Calculated properties

crystal	space group	functional	remark	result
Cs6Mn3Cl14	P3	DFT-HSE06	-	calculated band gap 1.25 eV
CaGdCuS3	Cmcm	DFT-r2SCAN	-	hole mass (along a) 1.0 m_e; hole mass (along c) 1.4 m_e; hole mass (along b) 2.7 m_e
La6Bi3As2Se	C2/m	r²SCAN+rVV10	-	states at the Fermi level 0.24 per eV per atom
Hf6CoP2	P-62m	DFT-r2SCAN	-	colour CIELAB (L*) 77; colour CIELAB (a*) 4; colour CIELAB (b*) 2; colour CIELAB (C*) 4
LiTl2AgTe2	Ibam	DFT-HSE06	-	calculated band gap 1.11 eV
NaAgPuBr6	P-31c	r²SCAN+U	-	other spins edge below the valence band top 0.06 eV; other spins edge above the conduction band bottom 1.36 eV
BaAg2GeTe3S	P1	r²SCAN+rVV10	-	electrons per atom (filled shells, Ag 4d) 9.9; band centre from the valence band top (filled shells, Ag 4d) -4.32 eV; electrons per atom (filled shells, Ba 5p) 6.0; band centre from the valence band top (filled shells, Ba 5p) -13.82 eV; electrons per atom (filled shells, Ge 4s) 1.4; band centre from the valence band top (filled shells, Ge 4s) -10.09 eV
Cu3Ga	I4/mmm	DFT-r2SCAN	-	interband ε2 (3 eV) 10; interband ε2 (5 eV) 8.0
Sr2RhGa2	C2/m	DFT-r2SCAN	-	unscreened plasma energy of free electrons 2.96 eV; least unscreened plasma energy over polarisations 1.71 eV; lowest plasmon 11.61 eV; plasmonic quality −ε1/ε2 at 633 nm 0.41; sunlight absorbed by an opaque piece 41 %; daylight through a 10 nm film 33 %
BaGa2Po4	I422	r²SCAN+rVV10	-	calculated band gap 0.10 eV
C12H12Cl2N2Pt	C2/c	DFT-HSE06	-	calculated least direct gap 3.28 eV; calculated band gap with spin-orbit coupling 3.10 eV; calculated least direct gap with spin-orbit coupling 3.10 eV
CrCoRuSi	F-43m	DFT-r2SCAN	-	magnetic moment 0.75 μB/atom
Zr6Ir7Ga16	Fm-3m	DFT-r2SCAN	-	unscreened plasma energy of free electrons 2.40 eV; sunlight absorbed by an opaque piece 47 %; daylight through a 10 nm film 19 %; mean interband ε2 from 800 to 2500 nm 28
Y5In3	I4/mcm	DFT-r2SCAN	-	resistivity times mean free path along worst axis 64.4 ×10⁻¹⁶ Ω m²; spin polarisation of current 13 %
CaCr2F12	P-1	r²SCAN+U+rVV10 shifted to the HSE06 gap	-	onset of direct absorption at 1 per μm 2.89 eV; calculated onset above band gap 0.08 eV; onset of direct absorption at 10 per μm 4.63 eV; direct absorption at 589 nm 0.00 per μm; efficiency of an ideal solar cell 0.5 μm thick by direct absorption 3.9 %
C4H7N7O4	P-1	DFT-HSE06	-	calculated band gap 2.82 eV
CaFeSi	Cmme	r²SCAN+rVV10	-	mean Bader basin volume (Ca) 14.6 Å³; mean Bader basin volume (Fe) 14.4 Å³; mean Bader basin volume (Si) 28.0 Å³
La6AgAl2	Immm	DFT-r2SCAN	-	states at the Fermi level per eV per atom of its element (La 5d) 1.09; states at the Fermi level per eV per atom of its element (La 4f) 0.10; states at the Fermi level per eV per atom of its element (Ag 4d) 0.095; states at the Fermi level per eV per atom of its element (Al 3p) 0.52
La7Fe2Bi3	Cmmm	r²SCAN+rVV10	-	formation energy -0.54 eV/atom
LiSbF6	R-3	r²SCAN + spin-orbit coupling	-	r2SCAN gap with the coupling 6.25 eV
RhVSe4	Cm	r²SCAN+rVV10	-	mean Bader basin volume (Rh) 14.8 Å³; mean Bader basin volume (V) 9.3 Å³; mean Bader basin volume (Se) 24.3 Å³
C5H11GdO8	P2_1/m	r²SCAN+rVV10 shifted to the HSE06 gap	-	onset of direct absorption at 1 per μm 6.95 eV; calculated onset above band gap 0.13 eV; onset of direct absorption at 10 per μm 7.63 eV; direct absorption at 589 nm 0.00 per μm; efficiency of an ideal solar cell 0.5 μm thick by direct absorption 0.0 %
YCoP	P6_3/mmc	DFT-r2SCAN	metallic, and in good metals electrons carry most of the heat	bulk over shear modulus 2.02; longitudinal sound speed 6.09 km/s; transverse sound speed 3.32 km/s; mean sound speed 3.71 km/s; Debye temperature 430 K; minimum lattice thermal conductivity 1.1 W/(m K)
SrGeTeO6	P-31c	r²SCAN shifted to the HSE06 gap	-	refractive index at long wavelengths 1.78; electronic permittivity 3.18; refractive index at 589 nm 1.80; birefringence at long wavelengths 0.045; birefringence at 589 nm 0.048; Abbe number 51